Computed values

formula & space group & case & method & remark & result \\
\hline
Nb2AlC MAX phase & - & Be_Al center, 1 out of 8 & HSE12s & - & DOS within ~0.4 eV of EF 0.303 states/eV per atom \\
rhombohedral Cd5Zn2Se3Te4 & R3m & I_Se center (site 2 of 3), 1 out of 9 & HSE06 & doubtful & calculated largest energy gap near the Fermi level 0.824 eV \\
La2IrAg & R-3m & - & BEEF-vdW & - & average Fermi velocity 3.805 10⁵ m/s \\
H2CuSe2O6 & P21/c & Al substituting for Cu, 1 in 4 & HSE06 & not the ground state; doubtful & calculated largest energy gap near the Fermi level 2.349 eV \\
ScCoPdAl & F-43m & - & PBEsol & - & total magnetic moment per atom 0.1 μ_B/atom \\
tetragonal Cd7Se6Te & I-4m2 & Cl_Se center (site 2 of 3), 1 out of 12 & HSE06 & - & calculated largest energy gap near the Fermi level 0.842 eV; calculated ε(lowest unoccupied) − ε(highest occupied) 0.000 eV \\
rhombohedral ScZn3GaO6 & R3m & V_O⁰ center (site 3 of 6), 33-atom cell, μi = μi(pure element) & PBEsol & - & E_form 4.2 eV \\
Sc2AgGa2 & C2/m & - & HSE06 & doubtful: it includes the strain energy of another functional's geometry & enthalpy of formation -0.5 eV per atom \\